Compound; System; Method; Result
beta-Si3N4; bismuth on the silicon site, charge -2, spin 1/2, about Cs symmetry; PBEsol on HSE06 geometries; "spin population summed over all Bi atoms 0.45 electrons; spin population summed over all N atoms 0.43 electrons; spin population summed over all Si atoms 0.11 electrons"
monoclinic Ga2O3; bismuth on the gallium site, charge +1, spin 1/2, on the Ga site with 6 O at a mean 2.00 Å, about Cs symmetry; PBEsol on HSE06 geometries; "spin population summed over all Bi atoms 0.19 electrons; spin population summed over all Ga atoms 0.06 electrons; spin population summed over all O atoms 0.75 electrons"